r2SCAN+rVV10 run on hydroxylated α-cristobalite SiO2(101) with 4.9 single silanols per nm², etch step (*O)3Si(OH) + SF4(g) → (*O)3SiF + SF3(OH)(g) (SF4 replacing OH), 1.63 nm² cell (remark: not checked against measurements) finished: E_ads of the reactant prior to reaction (more negative = stronger binding) = -0.50 eV, ΔEr from isolated reactants to desorbed products = -0.51 eV, energy of the separated products relative to the separated reactants, at the most favourable site found = -0.61 eV, E(adsorbed products) − E(separated reactants) = -0.51 eV, desorption energy of the gaseous reaction product = 0.00 eV
r2SCAN+rVV10 run on Si(111):H with one H per top Si, etch step Br2(g) → Br (on a further H) + Br (on a further Si), with the surface's Si-Si and Si-H parted, which frees HBr (the first reaction of Br2 near the Si-Si back bond of (*Si)2SiBr2; once the site has reacted with 1 HBr), 1.15 nm² cell (remark: not checked against measurements) finished: E_ads of the reactant prior to reaction (more negative = stronger binding) = -0.41 eV, ΔE from the separated reactants to the product = -0.09 eV
ωB97M-V//r2SCAN+rVV10 run on Cl/Ge(001)-(2×1), reaction SiCl2(g) + Cl* → SiCl3* (insertion in a surface bond) at a surface Ge atom, 2.56 nm² cell (remark: not checked against measurements) finished: adsorption energy before reaction, E(adsorbed) − E(separated) = -0.31 eV, ΔE_rxn from the separated reactants to the product = -2.10 eV
r2SCAN+rVV10 run on SnF4(001) facet, ligand transfer F* + SiCl4 → Cl* + SiFCl3, which hands Cl to a top Sn atom (originally bonded to 6 F), 1.65 nm² cell (remark: not checked against measurements) finished: E_ads of the reactant prior to reaction (more negative = stronger binding) = -0.36 eV, ΔEr from isolated reactants to desorbed products = -0.84 eV, E(adsorbed products) − E(separated reactants) = -1.27 eV, desorption energy of the gaseous reaction product = 0.43 eV
RPBE//r2SCAN+rVV10 run on GaN(11-20) clean surface, reaction Al(CH3)3(g) → Al(CH3)2* + CH3* (dissociative adsorption; Al(CH3)2 goes to the N atom and CH3 to the Ga atom) at two bonded surface atoms (bare Ga and bare N), 1.14 nm² cell (remark: not checked against measurements) finished: adsorption energy before reaction, E(adsorbed) − E(separated) = -1.10 eV, reaction energy at the most stable site found, from separated reactants to product = -1.02 eV
rev-vdW-DF2//r2SCAN+rVV10 run on (001)-(2×1) surface of Si0.75Ge0.25 strained to silicon (−1.0%), hydrogen-terminated away from the reaction site, reaction SiHCl3(g) → SiHCl2* + Cl* (dissociative adsorption; SiHCl2 goes to the Ge atom and Cl to the Si atom) at the two atoms of one dimer (bare Si and bare Ge), 2.36 nm² cell (remark: not checked against measurements; one random arrangement of the alloy) finished: adsorption energy before reaction, E(adsorbed) − E(separated) = -0.38 eV, ΔE_rxn from the separated reactants to the product = -1.93 eV
rev-vdW-DF2//r2SCAN+rVV10 run on clean IrO2(110) slab, etch step Cl2(g) → 2 Cl (each on 1 Ir) (Cl2 breaking its Cl-Cl bond), 1.20 nm² cell (remark: not checked against measurements) finished: E_ads of the reactant prior to reaction (more negative = stronger binding) = -1.47 eV
rev-vdW-DF2//r2SCAN+rVV10 run on fluorinated anatase TiO2(101), with 5.2 terminal F and 5.2 bridging F per nm², etch step *TiF2 + HCl(g) → *TiF2-Cl + H (on 1 F) (HCl splitting its H-Cl bond), 1.16 nm² cell (remark: not checked against measurements) finished: E_ads = E(surface + reactant) − E(surface) − E(reactant) = -0.18 eV, energy of the same dissociation (from the separated reactants to its lowest product found, which may be bonded otherwise than in the equation) = 0.83 eV
HSE06-D3(BJ)//r2SCAN+rVV10 run on clean AlN(10-10) slab, etch step *NH + HF(g) → F (on 1 Al) + *NH-H (HF splitting its H-F bond; once the site has reacted with 1 HF), 0.93 nm² cell (remark: not checked against measurements) finished: E_ads of the reactant prior to reaction (more negative = stronger binding) = -1.38 eV, ΔE from the separated reactants to the product = -2.57 eV
r2SCAN+rVV10 run on otherwise H-terminated 4H-SiC(0001) with bilayer steps, reaction PH3(g) → PH2* + H* (dissociative adsorption; PH2 goes to the Si atom and H to the C atom) at an atom of a step's edge and a top atom bonded to it (bare C and bare Si), 2.62 nm² cell (remark: not checked against measurements) finished: adsorption energy before reaction, E(adsorbed) − E(separated) = -1.09 eV, ΔE_rxn from the separated reactants to the product = -3.18 eV
r2SCAN+rVV10 run on clean GaAs(001)-(2×4)β2, reaction Al(CH3)3(g) → Al(CH3)2* + CH3* (dissociative adsorption) at the two atoms of one dimer (bare As and bare As), the dimer is a top one, 2.55 nm² cell (remark: not checked against measurements) finished: adsorption energy before reaction, E(adsorbed) − E(separated) = -1.19 eV, ΔE_rxn from the separated reactants to the product = -1.31 eV
rev-vdW-DF2//r2SCAN+rVV10 run on ZrO2(001) in the monoclinic phase, hydroxylated with 7.5 bridge-site OH per nm², etch step *Zr + *OH + HF(g) → *Zr-F + H2O(g) (HF turning OH into H2O), 1.07 nm² cell (remark: not checked against measurements) finished: E_ads of the reactant prior to reaction (more negative = stronger binding) = -0.49 eV, ΔEr from isolated reactants to desorbed products = -0.28 eV, E(adsorbed products) − E(separated reactants) = -0.78 eV
HSE06-D3(BJ)//r2SCAN+rVV10 with a ωB97M-V cluster correction run on Si0.5Ge0.5(100)-(2×1), with one H on each dimer atom, etch step (*Ge)(*GeH)(*Si)SiH + HF(g) → (*Ge)(*GeH)SiHF + *SiH (HF breaking the Si-Si back bond), at the Si that starts bonded to H at 1.49, Si at 2.36, Ge at 2.40 and Ge at 2.45 Å, whose 2.36 Å bond breaks, 1.22 nm² cell (remark: not checked against measurements; one random arrangement of the alloy) finished: E_ads = E(surface + reactant) − E(surface) − E(reactant) = -0.19 eV, reaction energy ΔEr (product relative to isolated reactants) = -0.65 eV
HSE06-D3(BJ)//r2SCAN+rVV10 run on clean amorphous HfO2 surface, ligand transfer O* + COCl2 → O-COCl* + Cl*, which hands Cl to a top Hf atom (originally bonded to 5 O), 1.19 nm² cell (remark: not checked against measurements; one patch of a glass that a learned potential made) finished: E_ads of the reactant prior to reaction (more negative = stronger binding) = -1.10 eV, ΔE from the separated reactants to the product = -3.41 eV, reaction energy from the separated reactants to the product, at the best site found = -3.97 eV
RPBE//r2SCAN+rVV10 run on clean amorphous InGaZnO4 surface, etch step *In + *OH + HBr(g) → *In-Br + H2O(g) (HBr turning OH into H2O, with its Br going to In; once the site has reacted with 1 HBr), 1.16 nm² cell (remark: not checked against measurements; one patch of a glass that a learned potential made; the reference surface relaxed to a lower form) finished: E_ads of the reactant prior to reaction (more negative = stronger binding) = -0.16 eV
r2SCAN+rVV10 run on clean Si(001)-(2×1) with a single substitutional As in the top layer, at the nearest equivalent site not directly bonded to the reaction site, reaction PH3(g) → PH2* + H* (dissociative adsorption) at the two atoms of one dimer (bare Si and bare Si), 2.36 nm² cell (remark: not checked against measurements; the adsorbed state is at another site) finished: adsorption energy before reaction, E(adsorbed) − E(separated) = -1.32 eV